PBEsol run on ThSe, (110) film, about 10 Å thick, with Hf for the outermost Th finished: workfunction = 3.46 eV
HISS run on (1 1 0) Ag4CuZn5 surface (space group P4/mmm), 4.2 Å film finished: workfunction = 4.38 eV
TASK run on (0 1 0) TaRhP surface (space group Pnma), 7.5 Å film finished: workfunction = 4.11 eV
WC run on (1 0 0) CaAu2In2 surface (space group I4/mmm), 8.6 Å film finished: workfunction = 3.91 eV
r2SCAN run on (10-11) Ag5Al2 surface (space group R-3m), 10.0 Å film (remark: doubtful: the cells may differ in a second way, such as a distortion that only some of them made, so their differences needn't come from the stated change) finished: workfunction = 4.25 eV
r2SCAN run on (11-20) WMo2Ru3 surface (space group P-6m2), 5.5 Å film finished: workfunction = 4.41 eV
r2SCAN run on (0 1 0) Ag2SiTe3 surface (space group Imm2), 19.4 Å film finished: workfunction = 4.82 eV
r2SCAN run on (0 1 0) Hf5TaC6 surface (space group C2/m), 4.9 Å film finished: workfunction = 3.47 eV
r2SCAN+rVV10 run on (0 1 0) Ni3AgSn2Bi surface (space group Cm), 8.3 Å film finished: workfunction = 4.48 eV
BEEF-vdW run on (10-11) Mg2YAs2 surface (space group P-3m1), 13.1 Å film finished: workfunction = 2.80 eV
MS0 run on (11-20) Mg2Pd3Sn surface (space group P-3m1), 11.3 Å film finished: workfunction = 4.31 eV
r2SCAN run on RbO2 (space group C2/c), (010) surface, 9.0 Å film finished: workfunction = 3.81 eV